MgF2(110), reaction Mg(OCH3)* + F* → Mg vacancy + MgF(OCH3)(g) at a top Mg atom (originally bonded to 5 F), 1.58 nm² cell by HSE06-D3(BJ)//r²SCAN+rVV10 (remark: not checked against measurements) -> etch product desorption energy 5.99 eV
fluorinated (10-10)-oriented wurtzite ZnO, fluorine areal density 11.9×10¹⁴ cm⁻², reaction Zn(en)* + 2 F* → Zn vacancy + ZnF2(en)(g) (en = ethylenediamine) at a top Zn atom (originally bonded to 4 F and 1 O), 1.34 nm² surface cell by r²SCAN+rVV10 (remark: not checked against measurements; the surface is metastable, as it has a lower form) -> etch product desorption energy 3.30 eV
δ-ZnCl2(100), reaction Zn(acac)2* → Zn vacancy + Zn(acac)2(g) at a top Zn atom (originally bonded to 4 Cl), 1.82 nm² cell by ωB97M-V//r²SCAN+rVV10 (remark: not checked against measurements) -> etch product desorption energy 1.99 eV
(01-12) surface of α-AlF3 at its pentacoordinate site, reaction Al(CH3)2* + F* → Al vacancy + AlF(CH3)2(g) at a top Al atom (originally bonded to 5 F), 1.92 nm² surface cell by r²SCAN+rVV10 (remark: not checked against measurements) -> etch product desorption energy 3.33 eV